Simulation summary

Crystal; Symmetry; Case; Theory; Remark; Result
Hf2TaS2Se4; P3m1; neutral S vacancy (next to 3 Ta), 36-atom cell; vdW-DF; -; density of states within about 0.4 eV of the Fermi level 0.240 states/eV per atom
Ca2BiF; P21/c; (110) surface, 10.6 Å film; r2SCAN meta-GGA; -; ionization potential 4.00 eV
Nb5Te4; I4/m; Lu substituting for Nb (7-fold site), 1 in 15; HSE06 hybrid DFT; doubtful: the cells may differ in a second way, such as a distortion that only some of them made, so their differences needn't come from the stated change; substitution energy -1.23 eV
Co2Se3; R-3c; (0001) surface, 5.2 Å film; DFT-LDA; doubtful; surface energy 0.93 J/m²